Computed values

formula  method  remark  log10 of the equilibrium constant at 25 °C  standard Gibbs energy of reaction at 25 °C [kJ/mol]
reaction of [MoO$_{3}$F$_{2}$(H$_{2}$O)]²⁻ with HF in water to give [MoO$_{2}$F$_{3}$(OH)]²⁻ and H$_{2}$O  ωB97M-V/SMD//B3LYP-D4 with 12 explicit outer waters  not checked against measurements, and ωB97M-V/SMD's mean absolute error on binding constants is 1.8 log units  1.5  -8.3